First-principles data

AlPSr (No. 62) by r2SCAN → heat of formation -0.93 eV atom⁻¹
Bi2CoO6 (No. 58) by r²SCAN+U → heat of formation -1.06 eV atom⁻¹
Na2Cu2PuSe4 (C2/m) by r2SCAN → heat of formation -1.12 eV atom⁻¹
Cu2Ti2Zn (No. 65) by r2SCAN → heat of formation -0.14 eV atom⁻¹